First-principles data

formula; system; method; remark; Zn 2p3/2 BE (vs. E_vac of the adsorbate-free surface, one-point calibration to experiment) [eV]
bare wurtzite ZnO(10-10) surface; "surface Zn atom (bonded to 3 O, and to F of the adsorbate; 1.0 Å below the adsorbate-free surface's top heavy atom; Zn-O 1.92 to 1.97 Å, Zn-adsorbate F 1.97 Å) beside the adsorbed product of the step WF5* → WF4* + F* (earlier: WF6 dissociates at its bond to F), surface coverage 0.75 nm⁻²"; HSE06 ΔSCF on r²SCAN+rVV10 geometries; "its lab check passed, but had no case like this; its calibration, in a metal, may not carry over; the product may have lower forms"; 1027.06